Computed values

Formula	Theory	Smallest bond length between C of the adsorbate and Ru of the surface [angstrom]	d_max(C-C) within the adsorbate [angstrom]
cyclo[C(CHC)CCCHCH] adsorbed on Ru(0001)	rev-vdW-DF2	2.00	1.48